At the r2SCAN+rVV10 level, TaFeGe (Pnma, orthorhombic) shows a bulk modulus of 190 GPa.
According to r2SCAN, TiSb2 (I4/mcm) has a mean energy of a set of vacancies of 1.77 eV.
At the r2SCAN level, KCu4S3 (P4/mmm, tetragonal) shows a density of 4.68 g/cm³, an energy above competing phases of 3 meV/atom, a cohesive energy of 3.68 eV/atom and a states at Fermi level of 0.42 per eV per atom. When it is measured, the density is 4.565 g/cm³ (tetragonal, X-ray density).
At the the study of doping limits (r2SCAN, against HSE06's band edges) level, AgZn3GaS5 (P1, triclinic) shows a n-type doping limit below the conduction-band bottom of 0.928 eV and a p-type doping limit above the valence-band top of 0.71 eV.
At the r2SCAN level, Zr3Cu4Ge4 (Immm, orthorhombic) shows a shear modulus of 74 GPa and a Young's modulus of 190 GPa.
According to r2SCAN, Ti2CN (R-3m, rhombohedral) has an energy of formation of -1.50 eV/atom.
At the r2SCAN level, PbTe2 (I4/mcm, tetragonal) shows a net moment of 0.00 μB/atom.
According to RPBE, the (001) K2LiNbO4 surface (P21/c, monoclinic) (remark: relaxed again to a c axis 7% longer than its try's) has an adsorption energy of H by RPBE of 1.51 eV.